| Compound | System | Method | Remark | Result |
|---|---|---|---|---|
| In-Ga-Zn oxide (amorphous, 3:1:1 metal atomic ratio) | O atom (neighbours Zn at 1.96 Å (which has 4 O), Zn at 2.01 Å (4 O), Zn at 2.03 Å (4 O), Zn at 2.05 Å (4 O)), defect-free quenched configuration #4, spectral broadening 1 eV, measured ZnO peak used as the energy calibration standard | LAK with a full core hole on r²SCAN geometries | not checked against measurements; a learned potential made the glass | O K-edge XANES peak height (absolute cross section, peak 1 of 2) 1.48 Mb; absolute height of the 2nd of 2 peaks in the oxygen K-edge absorption spectrum 0.42 Mb |
| non-crystalline InGaZnO4 formed by cooling at 3 kelvin per picosecond | O atom (of a hydroxyl; neighbours In at 2.19 Å (which has 6 O), In at 2.20 Å (5 O), In at 2.29 Å (5 O); H at 0.997 Å; 1.0 Å from the defect) at interstitial H (charge +1; as a hydroxyl; nearest metals In at 2.5 Å, In at 2.7 Å, In at 2.7 Å, Zn at 2.7 Å and Ga at 2.7 Å), smeared by 1 eV, energy axis anchored to the peak position measured for ZnO | LAK with a full core hole on r²SCAN geometries | not checked against measurements; a learned potential made the glass | O K-edge XANES peak height (absolute cross section, peak 1 of 2) 1.02 Mb; absolute height of the 2nd of 2 peaks in the oxygen K-edge absorption spectrum 1.68 Mb |
| In-Ga-Zn oxide (amorphous, 4:1:1 metal atomic ratio) | O atom (neighbours Ga at 1.79 Å (which has 4 O), Zn at 1.90 Å (4 O), In at 2.06 Å (6 O)), defect-free quenched configuration #1, spectral broadening 1 eV, measured ZnO peak used as the energy calibration standard | r²SCAN with a full core hole | not checked against measurements; a learned potential made the glass | O K-edge XANES peak height (absolute cross section, peak 1 of 3) 1.07 Mb; absolute height of the 2nd of 3 peaks in the oxygen K-edge absorption spectrum 0.87 Mb; O K-edge XANES intensity at the top of peak 3 of 3 (as a cross section) 0.38 Mb |
| In-Ga-Zn oxide (amorphous, 5:1:6 metal atomic ratio) | O atom (neighbours Zn at 1.90 Å (which has 4 O), Zn at 1.96 Å (4 O), Zn at 1.98 Å (5 O), Zn at 2.03 Å (4 O)), defect-free quenched configuration #2, spectral broadening 1 eV, measured ZnO peak used as the energy calibration standard | r²SCAN with half a core hole | not checked against measurements; a learned potential made the glass | O K-edge XANES peak height (absolute cross section, peak 1 of 3) 1.12 Mb; absolute height of the 2nd of 3 peaks in the oxygen K-edge absorption spectrum 1.15 Mb; O K-edge XANES intensity at the top of peak 3 of 3 (as a cross section) 0.62 Mb |
| In-Ga-Zn oxide (amorphous, 4:2:3 metal atomic ratio) | O atom (neighbours Ga at 1.90 Å (which has 4 O), Ga at 1.99 Å (4 O), In at 2.19 Å (5 O), In at 2.54 Å (5 O); 2.11 Å from the defect) at an O vacancy (charge +2; the missing O was bonded to 3 In; nearest metals In at 2.3 Å, In at 2.4 Å, In at 2.7 Å, Ga at 3.0 Å and Zn at 3.1 Å), smeared by 1 eV, energy axis anchored to the peak position measured for ZnO | r²SCAN with a full core hole | not checked against measurements; a learned potential made the glass; includes a lasting rearrangement of the glass | O K-edge XANES peak height (absolute cross section, peak 1 of 4) 0.82 Mb; absolute height of the 2nd of 4 peaks in the oxygen K-edge absorption spectrum 0.84 Mb; O K-edge XANES intensity at the top of peak 3 of 4 (as a cross section) 0.99 Mb; O K-edge absorption cross section at the 4th of 4 peaks 0.41 Mb |
| a-InZnO (In:Zn = 1:1) | O atom (neighbours Zn at 1.93 Å (which has 4 O), In at 2.18 Å (5 O), In at 2.21 Å (6 O), In at 2.30 Å (5 O)), defect-free quenched configuration #1, spectral broadening 1 eV, measured ZnO peak used as the energy calibration standard | r²SCAN with half a core hole | not checked against measurements; a learned potential made the glass | O K-edge XANES peak height (absolute cross section, peak 1 of 4) 1.31 Mb; absolute height of the 2nd of 4 peaks in the oxygen K-edge absorption spectrum 1.04 Mb; O K-edge XANES intensity at the top of peak 3 of 4 (as a cross section) 0.73 Mb; O K-edge absorption cross section at the 4th of 4 peaks 0.59 Mb |
| amorphous In-Ga-Zn oxide (In:Ga:Zn = 1:3:2) | O atom (neighbours Ga at 1.90 Å (which has 4 O), Ga at 2.04 Å (5 O), Zn at 2.05 Å (4 O); 2.38 Å from the defect) at an O vacancy (charge +2; the missing O was bonded to 2 In, 1 Ga and 1 Zn; nearest metals In at 2.1 Å, Ga at 2.2 Å, Zn at 2.5 Å, Zn at 3.6 Å and In at 3.6 Å), 1 eV broadening, energy scale calibrated to ZnO's measured peak | r²SCAN with half a core hole | not checked against measurements; a learned potential made the glass | O K-edge XANES peak height (absolute cross section, peak 1 of 3) 0.97 Mb; absolute height of the 2nd of 3 peaks in the oxygen K-edge absorption spectrum 1.18 Mb; O K-edge XANES intensity at the top of peak 3 of 3 (as a cross section) 0.87 Mb |
| a-InZnO (In:Zn = 1:3) | O atom (of a hydroxyl; neighbours Zn at 1.97 Å (which has 5 O), In at 2.10 Å (6 O); H at 1.011 Å; 1.01 Å from the defect) at interstitial H (charge +1; as a hydroxyl; nearest metals Zn at 2.3 Å, In at 2.5 Å, Zn at 2.7 Å, Zn at 2.7 Å and Zn at 2.8 Å), smeared by 1 eV, energy axis anchored to the peak position measured for ZnO | r²SCAN with half a core hole | not checked against measurements; a learned potential made the glass; includes a lasting rearrangement of the glass | O K-edge XANES peak height (absolute cross section, peak 1 of 2) 0.86 Mb; absolute height of the 2nd of 2 peaks in the oxygen K-edge absorption spectrum 1.57 Mb |